DFT results

With SevenNet-l3i5 (machine-learned potential), we obtain for Pt3CoRu2V2 [Fmmm] (remark: doubtful: the cell and its end members may not have kept one structure) a mixing energy relative to VRuPt2 and VRuCo2 in the P4/mmm structure of 5.980 meV/atom.